Hf3NbC2N2 [Pmm2, No. 25] by BEEF-vdW => volume per atom 11.9 Å^3/atom
Cd2Hg3STe4 [Cm, No. 8] by DFT (LDA) => volume per atom 31.9 Å^3/atom